Simulation summary

r2SCAN+rVV10 run on SrPtBi in P-6m2 finished: states at Fermi level with spin-orbit coupling = 0.44 per eV per atom
r2SCAN+rVV10 run on CaLaBi₆ in P4/mmm finished: states at Fermi level with spin-orbit coupling = 0.60 per eV per atom
r2SCAN run on Zr₅InSb₃ in P6₃/mcm finished: states at Fermi level with spin-orbit coupling = 0.37 per eV per atom
r2SCAN run on HfNb₂As in Cmcm finished: states at Fermi level with spin-orbit coupling = 0.44 per eV per atom
r2SCAN run on Ce₂NpZrN₄ in P2/m finished: states at Fermi level with spin-orbit coupling = 0.83 per eV per atom
r2SCAN run on Nb₂Ir₂Au in P4/mbm finished: states at Fermi level with spin-orbit coupling = 0.61 per eV per atom
r2SCAN run on Sc₂MgAu₃ in P4/mmm finished: states at Fermi level with spin-orbit coupling = 0.57 per eV per atom
r2SCAN run on LaNiAuSn₂ in P4/nmm finished: states at Fermi level with spin-orbit coupling = 0.37 per eV per atom
r2SCAN run on Y₂TaPt₉ in P4/mmm finished: states at Fermi level with spin-orbit coupling = 0.31 per eV per atom, cohesive energy with spin-orbit coupling = 6.11 eV/atom
r2SCAN run on Heusler ScPt₂Al finished: states at Fermi level with spin-orbit coupling = 0.42 per eV per atom, cohesive energy with spin-orbit coupling = 5.62 eV/atom
r2SCAN+rVV10 run on Pd₃RhTe₈ in C2/m finished: states at Fermi level with spin-orbit coupling = 0.34 per eV per atom
r2SCAN run on Zr₂Sn in P4/nmm finished: states at Fermi level with spin-orbit coupling = 0.60 per eV per atom
r2SCAN run on YRhPtZn in F4̄3m finished: states at Fermi level with spin-orbit coupling = 0.44 per eV per atom, cohesive energy with spin-orbit coupling = 4.74 eV/atom
r2SCAN run on SrLaAu2 in P4/mmm finished: states at Fermi level with spin-orbit coupling = 0.75 per eV per atom
r2SCAN run on Hf₅TaFe₄ in P4/mmm finished: states at Fermi level with spin-orbit coupling = 0.52 per eV per atom, cohesive energy with spin-orbit coupling = 5.69 eV/atom
r2SCAN+rVV10 run on AgAuTeSe₃ in P2₁/m finished: states at Fermi level with spin-orbit coupling = 0.02 per eV per atom